Simulation summary

| crystal | space group | system | functional | remark | result | lab value |
|---|---|---|---|---|---|---|
| MgScN | P3m1, #156 | - | r2SCAN | - | formation enthalpy -1.44 eV/atom | - |
| Co$_2$IrO$_4$ | C2/m, #12 | - | r²SCAN+U | - | net spin moment 0.14 μ_B/atom | - |
| Cu$_2$W$_4$O$_{13}$ | C2/m, #12 | - | HSE06 | - | formation enthalpy -1.86 eV/atom | - |
| La$_2$(Te$_2$O$_4$)(SO$_4$)$_2$ | P2$_1$/c, #14 | - | r²SCAN+rVV10 | - | crystal density 4.73 g/cm^3; energy relative to the most stable decomposition products 58 meV/atom; atomisation energy per atom 5.11 eV/atom | - |
| K$_2$LiSb$_3$O$_9$ | C2/c, #15 | - | r2SCAN | - | volume 14.2 Å³ per atom | - |
| FeRhGe | P-62m, #189 | - | r2SCAN | - | formation enthalpy -0.23 eV/atom | - |
| Co$_3$In$_3$P$_4$ | Pmn2$_1$, #31 | - | r²SCAN+rVV10 | - | volume 16.3 Å³ per atom | - |
| BaNiInO$_4$ | R-3, #148 | - | r²SCAN+U | - | net spin moment 0.00 μ_B/atom | - |
| La$_4$Ti$_2$O$_9$ | P2/c, #13 | - | r²SCAN+U | - | rigidity modulus 55 GPa; Young's modulus E 143 GPa | - |
| Ti$_3$RuO$_8$ | Immm, #71 | - | r2SCAN | - | net spin moment 0.00 μ_B/atom | - |
| ScAsS | Pnma | (210) surface | r2SCAN | - | ionisation energy 5.33 eV | - |
| AlPO4 | P21 | - | r2SCAN | - | rigidity modulus 33 GPa; Young's modulus E 60 GPa | AlPO4 (α-quartz type, P3121): shear modulus 33.02 GPa (298 K, Hill average from single-crystal constants, ultrasonic pulse) |
| MnFeF5 | Pnma | - | r²SCAN+U | - | largest atomic magnetic moment 4.14 μ_B; saturation magnetization 0.00 T; lowest energy among non-FM spin configurations, referenced to FM -92 meV per magnetic atom | - |
| Mg$_3$MoN$_4$(-112) surface | P1, #1 | - | r2SCAN | may be polar | γ$_{surf}$ 1.18 J/m^2 | - |
| MgNi3Pd4 | P4/mmm | - | r2SCAN | - | incompressibility 166 GPa | - |
| Ba$_2$MnTaO$_6$ | I4/mmm, #139 | - | r²SCAN+U | - | crystal density 7.53 g/cm^3 | - |